First-principles data

According to r²SCAN on HSE06 geometries, a vacant aluminum site in wurtzite AlN (charge -2, spin 1/2, about Cs symmetry, nucleus: Al with 4 N at 1.88 to 1.90 Å, 4.62 Å from the atom with the most spin, mean of 2 alike) has a Voronoi atomic spin population ρ of 0.003 electrons.

At the HSE06-D3//r²SCAN+rVV10 level, tricarbonyl(1,3-cyclohexadiene)ruthenium adsorbed on hydroxylated anatase TiO2(001), with 4.7 terminal OH per nm² (coverage 0.78 per nm², intact) (remark: not checked against measurements; the real surface's reconstruction is left out) shows an electronic adsorption energy ΔE_ads, exothermic negative of -0.94 eV.

According to ωB97M-V/SMD//B3LYP-D4 with 12 explicit outer waters, the aqueous equilibrium [Zn(H2O)6]²⁺ + P2O7⁴⁻ ⇌ [Zn(P2O7)(H2O)4]²⁻ + 2 H2O (ligand, in any protonation state: pyrophosphate) (remark: this method missed its lab check; the method's mean absolute error on like measurements is 1.8 log units) has a decadic logarithm of the complexation constant at 25 °C of 12.4 and a ΔG°_rxn(25 °C) of -71.0 kJ/mol.

According to LAK + Boltzmann transport with a constant mean free path, Cu3Au-type ZrIr3 (r2SCAN structure) (remark: the same calculation in r2SCAN missed its lab check) has a Hall carrier concentration n_H at 295 K (from the magnitude of the mean R_H) of 3.51 ×10²² cm⁻³ and a 295 K Hall mobility per nm of MFP of 2.03 cm² V⁻¹ s⁻¹.